## GdNbSiN4 (No. 15)
r2SCAN+rVV10 results
magnetic moment: 0.00 μB per atom

## Na9Ni7Al12O36 (C2/m)
r2SCAN meta-GGA results
remark: the magnetic order is undecided
magnetic moment: 0.02 μB per atom